Calculated properties

At the DFT (r2SCAN) level, an O atom (neighbours Ga at 1.82 Å (which has 4 O), Ga at 1.89 Å (4 O), In at 2.08 Å (5 O); 3.35 Å from the defect) at an O vacancy holding one H (charge +1; as H on metal; the missing O was bonded to 1 In and 2 Ga; nearest metals Ga at 1.7 Å, Ga at 2.1 Å, In at 2.5 Å, Ga at 3.0 Å and Zn at 3.6 Å) in amorphous In-Ga-Zn oxide (In:Ga:Zn = 3:2:1) (remark: such values missed their lab check; a learned potential made the glass) shows a quadrupole coupling C_Q of ¹⁷O of 5.29 MHz and a field-gradient asymmetry η of 0.06.
At the r2SCAN ΔSCF level, Hf substituting for Al complexed with Hf substituting for Al (HfAl–HfAl) in corundum (Al2O3) (charge -2, atom: Hf with 6 O at 2.02 to 2.29 Å, part of the defect) (remark: such values missed their lab check, which had only other elements; the frozen core may make Hf's shifts 10 to 20% too large; less sure, as charge may have moved towards the hole) shows a core-level Hf 4f binding-energy shift (relative to Hf on Al's site at charge +1) of -4.94 eV and a final-state (screening) part of the Hf 4f shift (relative to Hf on Al's site at charge +1) of -0.80 eV.